MoNb₄Si₃ (space group C2/c), substitutional Cr on the Mo site (CrMo), 1 of 4 replaced; DFT-PBEsol; density of states N(E) averaged over approximately EF ± 0.4 eV 0.602 states/eV per atom
In2Ga2Al3N7 (space group R3m); DFT-HSE06; theoretical largest spacing between adjacent energy levels near the Fermi level 1.931 eV; theoretical gap between the highest occupied and lowest unoccupied levels 1.931 eV
SnCs₂Sb₂ (space group C2/c), neutral Sb vacancy (VSb), relative to the pure elements, supercell of 30 atoms; DFT-HSE06; formation energy E_f 1.23 eV
Ru₂Ge (space group Pnma); PET-OMat-S (machine-learned potential); bulk modulus 226 GPa
Co4AgSe8 (space group I-4m2), neutral Ag-on-Co antisite, 26-atom cell; DFT-HSE06; density of states N(E) averaged over approximately EF ± 0.4 eV 0.331 states/eV per atom
Cd₃Pb₄S₃Se₄ (space group Cm); DFT-PBEsol; volume per atom 24.7 Å^3/atom
Y2FePt3Si4 (space group C222), In substituting for Si (site 1 of 3), 1 in 12; r2SCAN+SOC (remark: doubtful: the average over energy may be far from the value at the Fermi level itself, and can even change the other way); density of states N(E) averaged over approximately EF ± 0.4 eV 0.395 states/eV per atom
Bi₂Sb₂S₃Te₃, neutral Bi on the Te site (BiTe) (next to 2 Bi and 1 Sb) in a sheet, relative to the pure elements, supercell of 20 atoms; optB88-vdW (remark: doubtful: it includes the strain energy of another functional's geometry); formation energy E_f 1.12 eV
CuNiSr₂(101̄0) (space group P6₃/mmc), d_slab = 10.8 Å; HSEsol (remark: doubtful: it includes the strain energy of another functional's geometry); specific surface energy 0.78 J m⁻²
NbOBr2, In substituting for Nb in a sheet, 1 in 8; r2SCAN+SOC; theoretical gap between the highest occupied and lowest unoccupied levels 0.372 eV
Cu₄Pt, (001)-oriented film, around 7 angstroms thick, outermost copper swapped out for iron; DFT-r2SCAN; density of states N(E) averaged over approximately EF ± 0.2 eV 0.625 states/eV per atom; spin polarization near the Fermi level -57.00 %; maximum local spin moment 3.239 Bohr magnetons
In₂CuCo (space group P4/mmm), substitutional Au on the Cu site (AuCu), 1 of 8 replaced; DFT-r2SCAN; density of states N(E) averaged over approximately EF ± 0.4 eV 0.366 states/eV per atom; total spin magnetic moment of the cell 0.000 Bohr magnetons; maximum local spin moment 1.260 Bohr magnetons
ZrTiMoPd (space group F-43m), (110) surface, 9.1 Å film; DFT-PBEsol; density of states N(E) averaged over approximately EF ± 0.2 eV 0.826 states/eV per atom
Ni₃PtCo₂(010) (space group Amm2), d_slab = 3.9 Å; HSEsol (remark: doubtful: the run may have ended in a false, metastable or unconverged electronic or spin state); total magnetic moment per atom 1.27 μB per atom
CoAl5 (space group P-3m1), (10-10) surface, 12.1 Å film; DFT-PBEsol; density of states N(E) averaged over approximately EF ± 0.2 eV 0.593 states/eV per atom; spin polarization near the Fermi level -7.21 %; maximum local spin moment 0.741 Bohr magnetons
Zn₈RuMg₃ (space group P3m1), substitutional Sn on the Mg site (SnMg) (next to 1 Mg, 3 Ru and 12 Zn), 1 of 9 replaced; AM05 (remark: doubtful: it includes the strain energy of another functional's geometry); energy of substitution 0.87 eV
KCs₂I₃, (112̄0)-oriented film, roughly 10 Å in thickness, a {110} face of the cubic parent, outermost cesium substituted with rubidium; DFT-PBEsol; theoretical E_gap 3.47 eV
InYSe₃(100) (space group P2₁/m), d_slab = 7.0 Å; DFT-r2SCAN; theoretical E_gap 2.25 eV
Sn₇MgO₈ (space group Amm2); SevenNet-0+D3(BJ) (machine-learned potential); G_VRH 14.24 GPa; E_Hill 36.14 GPa; polycrystalline Poisson's ratio ν (Hill average) 0.269
GaAgCa₂N(001) (space group P2₁/m), d_slab = 7.4 Å; HSE12s; work function Φ 2.43 eV
titanium ditelluride (space group P6₃mc), neutral H interstitial defect (Hᵢ), 24-atom simulation cell, Te-rich chemical potentials; rVV10; formation energy E_f 0.82 eV
Ir₆MoV (space group P6̄m2), neutral Mo on the Ir site (Mo_Ir) (site 2 of 2), relative to the pure elements, supercell of 24 atoms; PET-MAD-S 1.6 (machine-learned potential); formation energy E_f 0.55 eV
Ga₃InTeSe₃ (space group P1), substitutional Al on the Ga site (AlGa) (next to 1 Ga, 2 Se and 1 Te), 1 of 12 replaced; r2SCAN+D3(BJ); theoretical largest spacing between adjacent energy levels near the Fermi level 1.007 eV; theoretical gap between the highest occupied and lowest unoccupied levels 1.007 eV
ZnLa₂Ca (space group P4/mmm), neutral N interstitial defect (Nᵢ), relative to the pure elements, supercell of 32 atoms; DFT-HSE06 (remark: doubtful: it includes the strain energy of another functional's geometry); formation energy E_f -2.21 eV